Simulation summary

compound  system  theory  remark  result
reaction AlH3(N(CH3)3)* → AlH2(N(CH3)3)* + H* on Al-terminated RuAl(100) precovered with 3.1 (Cp) per nm²  lateral cell area: 1.61 nm²  rev-vdW-DF2  this method missed its lab check on clean surfaces' barriers  energy barrier for the surface reaction from the adsorbed initial state 1.18 eV; TS energy vs. gas-phase reactant -0.02 eV
HCHO* dissociating to HCO* + H* on Ru(0001) at 3.1 Me-amd/nm²  1.59 nm² cell, Me-amd: N,N'-dimethylacetamidinate  r²SCAN+rVV10//rev-vdW-DF2  the same calculation in rev-vdW-DF2 missed its lab check on clean surfaces' barriers  energy barrier for the surface reaction from the adsorbed initial state 0.09 eV
CF₂C(O)CC(CF₃)O* → CF₃C(O)CC(CF)O* + F* on Rh(100)  -  optB88-vdW//rev-vdW-DF2  the same calculation in rev-vdW-DF2 missed its lab check  energy barrier for the surface reaction from the adsorbed initial state 0.44 eV
dissociation of adsorbed Rh(CH₂CHCH₂)(CO)₂ into adsorbed Rh(CH₂CCH₂)(CO)₂ and adsorbed H on the Si-terminated (011) surface of MnP-type RhSi (b < a < c setting) precovered with 7.6 Cl per nm²  lateral cell area: 1.58 nm²  RPBE//rev-vdW-DF2  the layer rearranges into a higher form than its reference, and a lower one may exist; the barrier may be too low, as DFT didn't follow the whole path; the reactant is unbound in this method, so this means little  energy barrier for the surface reaction from the adsorbed initial state 0.72 eV
step cyclo[CH(SiCl₂)CHCHCHCH]* → cyclo[CH(SiCl)CHCHCHCH]* + Cl* on silicon-terminated HfSi(210) (axes b < c < a)  -  optB88-vdW//rev-vdW-DF2  the same calculation in rev-vdW-DF2 missed its lab check  energy barrier for the surface reaction from the adsorbed initial state 0.04 eV
SiICH₃(ads) → SiCH₃(ads) + I(ads) on clean Si-terminated ZrSi₂(021), axes c < a < b  -  r²SCAN+rVV10//rev-vdW-DF2  the same calculation in rev-vdW-DF2 missed its lab check  energy barrier for the surface reaction from the adsorbed initial state 0.16 eV
the reaction Ta(NH3)Cp(CO)3* → Ta(NH3)Cp(CO)2* + CO* on N-terminated ε-TaN(10-11)  -  RPBE//rev-vdW-DF2  the barrier may be too low, as DFT didn't follow the whole path  energy barrier for the surface reaction from the adsorbed initial state 0.43 eV
N₂O(a) → NO(a) + N(a) on the Mo(110) surface with a preadsorbed chlorine density of 8.9 atoms/nm²  lateral cell area: 1.12 nm²  RPBE//rev-vdW-DF2  the layer rearranges into a higher form than its reference, and a lower one may exist; an adsorbed state may be short-lived; the reactant is unbound in this method, so this means little  energy barrier for the surface reaction from the adsorbed initial state 0.39 eV